Calculated properties

compound	symmetry	system	theory	remark	result
tetragonal Rh1 Zr3	#121	(110)-oriented surface	DFT-r2SCAN	-	surface energy per unit area 1.7 J/m²
AgAl3As2Te2	Cm	-	DFT-HSE06	-	computed lowest direct bandgap 0.87 eV; bandgap calculated with spin–orbit coupling (SOC) 0.79 eV
orthorhombic Gd1 Na1 O4 Ti1	#57	-	r2SCAN+U	-	atomic volume 13 A^3/atom
α-Rh2As	-	-	DFT-PBEsol	-	shear elastic modulus 83 GPa; modulus of elasticity in tension 222 GPa
Ir5Pt	P4/mmm	-	DFT-r2SCAN	-	E_form 0.0 eV per atom
trigonal Nb4 O15 Sr5	#165	(0001)-oriented surface	r2SCAN+rVV10	-	ionization potential 5.6 eV
monoclinic O4 Ti2 V1	#12	temperature: 300	DFT-HSE06	without scattering by spins	maximum directional lattice thermal conductivity κ_lat at T = 300 K (BTE with HSE06 force constants) 22.07 W/m·K; HSE06-BTE average κ_lat at 300 K with no isotope scattering 18.36 W/m·K; lattice contribution to the a-axis thermal conductivity at 300 K (HSE06 + BTE) 12.84 W/m·K; b-axis lattice thermal conductivity at 300 K (HSE06, phonon BTE) 19.61 W/m·K; HSE06 lattice thermal conductivity κ_lat in the c direction at 300 K from the phonon Boltzmann equation 21.70 W/m·K
Ba7SiN6	Pbcn	-	HSE06, with r2SCAN's spin-orbit correction	-	computed absorber energy bandgap (Eg) in the photodiode 1.87 eV
rhombohedral Sc2 Sn1 Te4	#166	-	DFT-HSE06	-	computed bandgap 0.8 eV
monoclinic H6 Mn1 O6 Sr2	#14	-	r2SCAN+U, with HSE06's ε∞	-	wavenumber of the highest vibrational mode at the Brillouin zone center with TO–LO splitting 3734 cm⁻¹; zero-frequency birefringence 1.37
MgBe2Te3	Cc	temperature: 300	DFT-HSE06	-	HSE06 lattice thermal conductivity κ_lat in the c direction at 300 K from the phonon Boltzmann equation 16.41 W/m·K
tetragonal Hf1 Mg2 Sc2	#139	-	r2SCAN, with independent particles	-	extinction coefficient κ of the film at a wavelength of 193 nm 1.75; n_film(193 nm) 0.80
InSbSe2	R-3m	-	r2SCAN+rVV10	-	magnetization M 0.0 Bohr magnetons per atom
orthorhombic Br3 Rh1	#62	(031)-oriented surface	r2SCAN+U+rVV10	-	surface energy per unit area 0.1 J/m²
rhombohedral Co8 Ga1 Hf3	#160	(10-11)-oriented surface	DFT-r2SCAN	-	surface energy per unit area 2.3 J/m²
tetragonal Ca1 Mg6 Mn1 O8	#123	-	r2SCAN+U	-	E_form -2.8 eV per atom